PET-OMAD-S (machine-learned potential) gives PtSiS (Pca2₁) a minimum optical phonon frequency ω_min at the Γ point (imaginary modes negative) of 111.8 cm⁻¹. DFT-PBEsol predicts that SnBiSe₃ (P2₁/m) has a minimum optical phonon frequency ω_min at the Γ point (imaginary modes negative) of 34.53 cm⁻¹. PET-OMat-S (machine-learned potential) gives Pd₈AgZn₂ (Immm) a minimum optical phonon frequency ω_min at the Γ point (imaginary modes negative) of 53.19 cm⁻¹. DFT-PBEsol gives PdZn5 (P-62m) a minimum optical phonon frequency ω_min at the Γ point (imaginary modes negative) of 109.2 cm⁻¹. EAM (force field) predicts that MgAg₂Cu (I4/mmm) has a minimum optical phonon frequency ω_min at the Γ point (imaginary modes negative) of 109.6 cm⁻¹. MACE-MPA-0 (machine-learned potential) predicts that Mg₂HgSe₃ (Cc) has a minimum optical phonon frequency ω_min at the Γ point (imaginary modes negative) of 29.69 cm⁻¹. rVV10 gives BiSb3S3Te3 (Pm) a minimum optical phonon frequency ω_min at the Γ point (imaginary modes negative) of -52.16 cm⁻¹. PET-OMAD-S (machine-learned potential) predicts that Sc3Ir2In3 (P-62m) has a minimum optical phonon frequency ω_min at the Γ point (imaginary modes negative) of 77.28 cm⁻¹. PET-OMat-S (machine-learned potential) predicts that MgRhSb (F4̄3m) has a minimum optical phonon frequency ω_min at the Γ point (imaginary modes negative) of 161.9 cm⁻¹. MACE-MPA-0 (machine-learned potential) gives LaYSc₂O₆ (Pmn2₁) a minimum optical phonon frequency ω_min at the Γ point (imaginary modes negative) of 92.34 cm⁻¹. DFT-PBEsol predicts that Ti3VCN3 (R3m) has a minimum optical phonon frequency ω_min at the Γ point (imaginary modes negative) of 163.0 cm⁻¹. MACE-MPA-0 (machine-learned potential) predicts that BaGeOsO₆ (P312) has a minimum optical phonon frequency ω_min at the Γ point (imaginary modes negative) of 74.56 cm⁻¹.